DFT results

Task: estimate the r²SCAN+U result for Sr2CrO4 (Pnma).
Answer: VB effective density of states at 300 K 1.9e+20 per cm³, energy separation to the next valence band of the same spin 0.00 eV and ΔE to VB top of opposite spin 2.14 eV

Task: estimate the DFT (r2SCAN) result for TiCrFeAl (F-43m).
Answer: VB effective density of states at 300 K 2.2e+19 per cm³, energy separation to the next valence band of the same spin 0.00 eV and ΔE to VB top of opposite spin 0.50 eV

Task: estimate the DFT (r2SCAN) result for CuHgPuO5 (C2/c).
Answer: VB effective density of states at 300 K 2.1e+20 per cm³, energy separation to the next valence band of the same spin 0.07 eV and ΔE to VB top of opposite spin 0.49 eV

Q: What does r²SCAN+U+rVV10 give for LiAgMn2Br6 (R3)?
A: The VB effective density of states at 300 K is 1.6e+20 per cm³, the energy separation to the next valence band of the same spin is 0.00 eV and the ΔE to VB top of opposite spin is 0.04 eV.

Task: estimate the r²SCAN+U+rVV10 result for RbMgFe2Br8 (P1).
Answer: VB effective density of states at 300 K 2.4e+20 per cm³, energy separation to the next valence band of the same spin 0.86 eV and ΔE to VB top of opposite spin 0.60 eV

Task: estimate the DFT (r2SCAN) result for K3SrPu2O9 (Cm).
Answer: VB effective density of states at 300 K 8.4e+20 per cm³, energy separation to the next valence band of the same spin 0.83 eV and ΔE to VB top of opposite spin 1.14 eV

Q: What does r²SCAN+rVV10 give for manganese silicon telluride (P-31c)?
A: The VB effective density of states at 300 K is 2.4e+19 per cm³, the energy separation to the next valence band of the same spin is 0.00 eV and the ΔE to VB top of opposite spin is 0.18 eV.

Task: estimate the DFT (r2SCAN) result for La2ScCrSe6 (P2_1/c).
Answer: VB effective density of states at 300 K 8.1e+18 per cm³, energy separation to the next valence band of the same spin 0.08 eV and ΔE to VB top of opposite spin 0.03 eV

Task: estimate the r²SCAN+U result for vanadium dioxide (Pca2_1).
Answer: VB effective density of states at 300 K 1.4e+20 per cm³, energy separation to the next valence band of the same spin 0.09 eV and ΔE to VB top of opposite spin 1.50 eV

Q: What does r²SCAN+U+rVV10 give for Cs2CoI5 (I4mm)?
A: The VB effective density of states at 300 K is 7.1e+19 per cm³, the energy separation to the next valence band of the same spin is 0.00 eV and the ΔE to VB top of opposite spin is 0.11 eV.

Task: estimate the r²SCAN+rVV10 result for CsCdPuSe3 (Cmcm).
Answer: VB effective density of states at 300 K 5.6e+19 per cm³, energy separation to the next valence band of the same spin 0.03 eV and ΔE to VB top of opposite spin 1.23 eV

Q: What does r²SCAN+U+rVV10 give for K2MnBr6 (P2_1/c)?
A: The VB effective density of states at 300 K is 1.4e+20 per cm³, the energy separation to the next valence band of the same spin is 0.00 eV and the ΔE to VB top of opposite spin is 0.03 eV.